According to GGA-PBE, BiFe2AlO6 [R3] (strained +2.4% in shear between [1-100] and [0001]) has a ⟨dNN⟩ of 1.987 Å, a distance from iron to the closest atom in its first coordination shell of 1.942 Å and a maximum first-shell bond length around iron of 2.256 Å.
According to DFT-LDA, 1T-PtSe2 [P-3m1] (+2% biaxial strain in the (0001) plane) has a density of states within about 0.2 eV of the Fermi energy of 0.264 states/eV per atom.
According to PBE+U, Gd3IrNi [C2/m] has a volume per atom of 23.9 Å3/atom.
At the GGA-PBEsol level, ScCu3Al2O6 [C2/m] (remark: doubtful) shows a hole effective mass (harmonic mean over directions) of 3.541 m_e.
According to DFT-LDA, PrOCl [P4/nmm] (-3% biaxial strain in the (001) plane) has an out-of-plane strain normal to (001) of 3.568 %.
According to GGA-PBEsol, Mg2CdZnO4 [P4/mmm] (biaxially strained by -3% in the (001) plane) has a volume per atom of 10.3 Å3/atom.
At the DFT-LDA level, GeWSe4 [P2/m] shows a volume per atom of 21.6 Å3/atom.
At the PET-OMat-S (machine-learned potential) level, Ga5BP6 [Cm] shows a volume per atom of 19.0 Å3/atom.
At the GGA-PBEsol level, Si2GeO6 [C222] (biaxially strained by -1.5% in the (100) plane) (remark: doubtful) shows a distance from germanium to the closest atom in its first coordination shell of 1.744 Å and a maximum first-shell bond length around germanium of 1.744 Å.
According to PET-OMat-S (machine-learned potential), Sc3InAlN5 [R3m] (-1% uniaxial deformation along [1-100]) has a volume per atom of 11.2 Å3/atom.
According to r2SCAN+rVV10, NdMnO3 [Pm-3m] (remark: not the ground state) has a net magnetization of 1.40 μB/atom.
According to GGA-PBE, scheelite-type YCrO4 (biaxially strained by +1% in the (001) plane) has an out-of-plane strain normal to (001) of -0.949 %.
According to PBE+D3(BJ), Mg2Pb [Fm-3m] has a softest optical mode frequency at q = 0 (negative if unstable) of 178.8 cm^-1.
At the GGA-PBEsol level, LuYNi4Si4 [C2/m] (biaxially strained by +0.75% in the (001) plane) shows a cell parameter a of 10.25 Å, a b-axis lattice constant of 3.935 Å, a unit cell dimension c of 7.781 Å, a density ρ of 7.011 g cm⁻³, a ⟨dNN⟩ of 2.414 Å and a distance from silicon to the closest atom in its first coordination shell of 2.256 Å.
At the GGA-PBE level, WMoN [R3m] shows a basal-plane ρλ of 9.729 10⁻¹⁶ Ω m² and a ρ × λ parallel to the c axis of 13.43 10⁻¹⁶ Ω m².
According to r2SCAN+rVV10, SbSI [Pnma] has an electron effective mass m* of 0.35 m_e.